HSE06-D3//r2SCAN+rVV10 gives AlMe2Cl adsorbed on dried amorphous SiO2, with strained, exposed Si and 1.4 free OH per nm² (coverage 0.69 per nm², reacted: split into AlCH3Cl (on O) and CH3 (on Si), 1 Al-C bond opened) (remark: the same calculation in r2SCAN+rVV10 missed its lab check; one small patch, and a learned potential made the glass; counts from the monomer, though the vapour can be largely dimers; the surface is metastable, as it has a lower form; other products may be lower) a reactive adsorption energy from the gas (negative if exothermic) of -3.81 eV. RPBE gives HBr adsorbed on the Ru(0001)(2×2)-O surface with O in hcp hollows at 1/4 ML (coverage 0.99 per nm², reacted: split into Br (on Ru) and H (on Ru), 1 Br-H bond opened) (remark: not checked against measurements; other products may be lower) a reactive adsorption energy from the gas (negative if exothermic) of -1.16 eV. RPBE-D3//r2SCAN+rVV10 gives the F adatom on H-terminated Ge(111), each top Ge atom bearing one H (coverage 0.80 per nm², reacted: HF (with H from the surface, unbound)) (remark: not checked against measurements; other products may be lower) a reactive adsorption energy from the gas (negative if exothermic) of -3.12 eV. r2SCAN+rVV10 gives PH3 adsorbed on W(110), with half a layer of O in threefold hollows (2×1) (coverage 0.88 per nm², reacted: split into PH2 (on W) and H (on W), 1 P-H bond opened) (remark: not checked against measurements; other products may be lower) a reactive adsorption energy from the gas (negative if exothermic) of -2.00 eV. r2SCAN+rVV10 predicts that SiH2I2 on TiN(111) with surface NH groups at full coverage in the next nitrogen lattice positions (coverage 1.08 per nm², reacted: split into SiH2 (on N) and 2 × I (unbound), 2 I-Si bonds opened) (remark: not checked against measurements; an idealized termination; other products may be lower) has a reactive adsorption energy from the gas (negative if exothermic) of -0.99 eV. RPBE gives methanol adsorbed on clean Mo(110) (coverage 0.89 per nm², reacted: split into CH3O (on Mo) and H (on Mo), 1 O-H bond opened) (remark: the same calculation in r2SCAN+rVV10 missed its lab check; other products may be lower) a reactive adsorption energy from the gas (negative if exothermic) of -1.58 eV. HSE06-D3//r2SCAN+rVV10 gives H2O adsorbed on bare tetragonal SrTiO3(001), SrO-ended (coverage 0.83 per nm², reacted: split into OH (on Sr) and H (on O), 1 O-H bond opened) (remark: the real surface's reconstruction is left out; other products may be lower) a reactive adsorption energy from the gas (negative if exothermic) of -1.48 eV. r2SCAN+rVV10 predicts that HCl on the bare aluminum (111) surface (coverage 0.91 per nm², reacted: split into Cl (on Al) and H (on Al), 1 Cl-H bond opened) (remark: this method missed its lab check; other products may be lower) has a reactive adsorption energy from the gas (negative if exothermic) of -1.10 eV.